Calculated properties

Calculations on cubic La3Bi5O12 (lanthanum bismuth oxide) [I-43m, No. 217] (element: O, temperature: 1200, vacancies: 2) with PET-MAD corrected by r2SCAN, by classical dynamics (remark: an upper limit) yield a base-10 logarithm of the oxygen tracer diffusivity D* (or its upper bound) at 1200 K and 2% vacancies on the O sublattice, by MD using a DFT-corrected machine-learning potential of -6.74 cm²/s and a log O-ion conductivity (or upper bound) at 1200 K with 2% O vacancies of -1.30 log₁₀ of S/cm.